First-principles data

B2GP-PLYP-D3(BJ)//ωB97X-D3(BJ) predicts that the gas-phase dissociative ionization e⁻ + Zr(NMe2)(OH)2 → Zr(OH)2⁺ + NMe2 + 2 e⁻ (remark: not checked against measurements) has a minimum energy thermochemically required for the reaction at 0 K of 10.26 eV.
r2SCAN-D4//ωB97X-D3(BJ) predicts that the gas-phase ion-pair formation e⁻ + Si(NMe2)2(OMe) → Si(NMe2)2⁺ + OCH3⁻ + e⁻ (remark: not checked against measurements) has a minimum energy thermochemically required for the reaction at 0 K of 8.79 eV.
PBE0-D3(BJ)//ωB97X-D3(BJ) predicts that the gas-phase dissociative ionization e⁻ + GaMe2(StBu) → GaMe2⁺ + StBu + 2 e⁻ (remark: not checked against measurements) has a minimum energy thermochemically required for the reaction at 0 K of 9.46 eV.
B2GP-PLYP-D3(BJ)//ωB97X-D3(BJ) predicts that the process Mo(CF3)Cl5(g) + e⁻ → Mo(CF3)Cl4⁺(g, rearranged) + Cl(g) + 2e⁻ (remark: not checked against measurements) has a minimum energy thermochemically required for the reaction at 0 K of 10.29 eV.
CCSD(T)//ωB97X-D3(BJ) predicts that the gas-phase dissociative ionization e⁻ + GaCl2Br → GaCl2 + Br⁺ + 2 e⁻ (remark: not checked against measurements) has a minimum energy thermochemically required for the reaction at 0 K of 15.25 eV.
B2GP-PLYP-D3(BJ)//ωB97X-D3(BJ) gives the gas-phase dissociative electron attachment e⁻ + Ti(NEt2) → Ti + NEt2⁻ (remark: not checked against measurements; a ground state's spin is unsure; an electronic state is unsure) a minimum energy thermochemically required for the reaction at 0 K of 2.06 eV.
B2GP-PLYP-D3(BJ)//ωB97X-D3(BJ) predicts that the gas-phase dissociative ionization e⁻ + PCl2(NHMe) → PCl(NHMe) + Cl⁺ + 2 e⁻ (remark: not checked against measurements) has a minimum energy thermochemically required for the reaction at 0 K of 16.32 eV.
PBE0-D3(BJ)//ωB97X-D3(BJ) predicts that the gas-phase dissociative electron attachment e⁻ + RuEt → Ru + C2H5⁻ (remark: not checked against measurements; a species has a lower, rearranged form; an atom's spin-orbit lowering may be too small) has a minimum energy thermochemically required for the reaction at 0 K of 2.44 eV.